formula	space group	case	theory	remark	result
Mo	Im-3m, #229	ordered substitutional alloy with Be occupying 1/16 of the Mo sites, neutral Mo15Be cell of symmetry Pm-3m, in tension along [100], other stresses relaxed	DFT (r2SCAN)	-	transverse strain ε_⊥ orthogonal to [010] and the load under an applied tensile strain of 13.8% -4.0 %; transverse strain ε_⊥ orthogonal to [010] and the load under an applied tensile strain of 15% -4.6 %
NbN	Fm-3m, #225	in tension along [221], other stresses relaxed	DFT (r2SCAN)	in r2SCAN the structure is unstable, or nearly so, even before it's strained	transverse strain ε_⊥ orthogonal to [1-10] and the load under an applied tensile strain of 8.8% -1.6 %; transverse strain ε_⊥ orthogonal to [1-10] and the load under an applied tensile strain of 10% -1.1 %